Calculated properties

Na₂Sn₃Cl₈ (C2/m) | r²SCAN+rVV10 | conduction-band density-of-states effective mass 0.77 m_0 | effective conduction band density of states (300 K) 1.7e+19 cm^-3 | energy separation between the two lowest conduction bands 0.43 eV | hole effective mass mp* 4.0 m_0 | hole density-of-states effective mass 6.7 m_0 | valence-band effective DOS at 300 K 4.3e+20 cm^-3